First-principles data

Formula  Space group  Case  Method  Remark  Substitution energy E_sub [eV]
TiN  I4/mmm  C substituting for N, under -0.75% of biaxial strain in the (001) plane, 1 in 16  DFT-PBEsol  -  1.93
CoNiSi4  No. 166  gallium dopant on a cobalt site (Ga_Co), 1 out of 4  DFT-PBEsol  -  3.92
Ca2Cl3PSn  No. 123  sulfur dopant on a phosphorus site (S_P), 1 out of 4  DFT-PBEsol  -  -0.99
sinoite (disilicon dinitride oxide)  -  fluorine dopant on an oxygen site (F_O), 1 out of 6  DFT-PBE  doubtful: it includes the strain energy of another functional's geometry  3.61
SSeV  No. 186  arsenic dopant on a sulfur site (As_S), 1 out of 8  DFT (LDA)  doubtful: it includes the strain energy of another functional's geometry  1.68
Al10MoW  No. 149  zinc dopant on an aluminum site (Zn_Al) (site 2 of 5), 1 out of 30  DFT-PBEsol  doubtful: it includes the strain energy of another functional's geometry  0.58
CdZnSSe  Pmm2  P substituting for S, 1 in 8  PET-OMat-S+D3(BJ) (machine-learned potential)  -  1.96
Mo6TaTi  No. 123  zirconium dopant on a titanium site (Zr_Ti), 1 out of 4  MACE-MPA-0 (machine-learned potential)  -  0.59